DFT results

Compound, Space group, Case, Functional, Remark, Result
MoW3Pd2Zn2S16, "Cmm2, no. 35", point defect V_Mo^{0}, r2SCAN+rVV10, -, change in net magnetic moment per vacancy 0.00 μ_B
scandium(III) telluride, "P-31c, no. 163", -, r2SCAN+rVV10, -, total magnetic moment per atom 0.0 μ_B/atom
In3Mg20La6, "R-3m, no. 166", point defect H_i, r2SCAN, -, ΔM_tot of the cell on adding one H atom 0.87 μ_B
(0001) Hf6K2N3S6 surface, "P-31m, no. 162", -, r2SCAN, -, electron work function 1.6 eV
(0 1 0) CrB-type scandium monosilicide surface, -, -, RPBE, "on (010), next to Sc and Si", dissociative adsorption barrier of gas-phase H2 (RPBE) 0.68 eV; RPBE energy of the H2 dissociation transition state relative to the gas-phase molecule and clean surface 0.68 eV
(1 1 0) Be3W2Si surface, "P4332, no. 212", -, r2SCAN, -, γ_surf 2.5 J m⁻²
Y3ScO8, "C2/m, no. 12", -, r2SCAN+rVV10, -, total magnetic moment per atom 0.0 μ_B/atom
CaLu2O4, Cmcm, -, r2SCAN, -, modulus of elasticity in shear 70 GPa; E 180 GPa
WTi6Hf2N9, "R3m, no. 160", point defect V_N^{0}, r2SCAN, -, change in net magnetic moment per vacancy 0.00 μ_B
VSc3O, "P4/mmm, no. 123", -, r2SCAN, -, elongation of the equilibrium crystal shape 1.03; ECS flatness 1; surface energy weighted by Wulff facet area fractions 1.41 J m⁻²; E_form (5 nm NP) -1.024 eV atom⁻¹; sphericity of the Wulff shape 0.95
Nb2Sr6O11, "P1, no. 1", -, r2SCAN+rVV10, -, bulk elastic modulus 90 GPa
gadolinium titanium tantalate, "P21/c, no. 14", pair: Ta Ti, "a learned potential, in random cells that it relaxed and DFT didn't", -, "ordering energy from a machine-learning potential, with cells relaxed by the potential rather than by DFT 8 meV/atom"
Ga18Mg11S36, "P1, no. 1", -, "derived from HSE06, and from the study of self-trapping (r2SCAN, with the carrier's self-interaction removed), with any spin-orbit correction", -, theoretical E_g (incl. any SOC shift) − STH level depth 1.58 eV
UDyO4, "Fd-3m, no. 227", -, r2SCAN, -, ΔH_f -3.8 eV atom⁻¹
BaLa3Ga4, Pmmn, (001) surface, r2SCAN+rVV10, -, electron work function 2.1 eV
MgNi2(BO3)2, Pnnm, neutral O vacancy, r2SCAN+U, -, change in net magnetic moment per vacancy 2 μ_B